{"formula": "SrO₃(100) slab", "sg": "Aea2", "case": "11.7 Å thick", "xc": "r²SCAN", "ionization energy [eV]": 4.3}